mu-Mo6Co7, at T = 300 K / r²SCAN (remark: metallic, and in good metals electrons carry most of the heat; the lattice part leaves out scattering by electrons, so may be too high) / lattice thermal conductivity κL 12 W/m-K / lattice contribution to thermal conductivity in the isotopically pure limit 12 W/m-K / lattice thermal conductivity at a crystallite size of 100 nm 8.0 W/m-K / lattice thermal diffusivity αL 3.8 mm²/s / isochoric heat capacity per unit volume 3.00 MJ/(m³ K) / heat-capacity-weighted anharmonic linewidth (% of frequency) 0.52
PtGeSeS2 (C2/m, no. 12), at T = 300 K / r2SCAN+rVV10 / a-axis phonon thermal conductivity κph 2.0 W/m-K / lattice thermal conductivity κl in the b direction 46 W/m-K / lattice thermal conductivity along the c axis 1.6 W/m-K
BiO2 (C2/c, no. 15), at T = 300 K / r²SCAN / a-axis phonon thermal conductivity κph 5.2 W/m-K / lattice thermal conductivity κl in the b direction 4.2 W/m-K / lattice thermal conductivity along the c axis 5.6 W/m-K
hexagonal Gd2O3, at T = 300 K / r²SCAN / lattice thermal conductivity κL 5.0 W/m-K / lattice contribution to thermal conductivity in the isotopically pure limit 5.0 W/m-K / lattice thermal conductivity at a crystallite size of 100 nm 3.8 W/m-K / lattice thermal diffusivity αL 2.1 mm²/s / isochoric heat capacity per unit volume 2.43 MJ/(m³ K) / heat-capacity-weighted anharmonic linewidth (% of frequency) 3.2 [observed: Gd2O3 (Ia-3): thermal conductivity = 0.1 W/(cm K)]
MgZn2WN4 (I-42m, no. 121), at T = 600 K / r²SCAN / lattice thermal conductivity κL 17 W/m-K / lattice contribution to thermal conductivity in the isotopically pure limit 17 W/m-K / lattice thermal conductivity at a crystallite size of 100 nm 8.5 W/m-K / lattice thermal diffusivity αL 5.5 mm²/s / isochoric heat capacity per unit volume 3.06 MJ/(m³ K) / heat-capacity-weighted anharmonic linewidth (% of frequency) 2.2
O'3-NaNiO2 (C2/m), at 300 K / r2SCAN+U / a-axis phonon thermal conductivity κph 13 W/m-K / lattice thermal conductivity κl in the b direction 30 W/m-K / lattice thermal conductivity along the c axis 8.6 W/m-K
ordered InSe0.75S0.25 (P63mc, no. 186), at T = 600 K / r2SCAN+rVV10 / a-axis phonon thermal conductivity κph 4.8 W/m-K / lattice thermal conductivity κl in the b direction 4.8 W/m-K / lattice thermal conductivity along the c axis 0.43 W/m-K
ordered Sn0.5Ge0.25Si0.25 (I-42d, no. 122), at T = 600 K / r²SCAN / a-axis phonon thermal conductivity κph 26 W/m-K / lattice thermal conductivity κl in the b direction 26 W/m-K / lattice thermal conductivity along the c axis 24 W/m-K